(0001)-oriented rhombohedral Ca2Na5 surface in No. 166 by DFT-PBEsol → surface energy γ 0.20 J m-2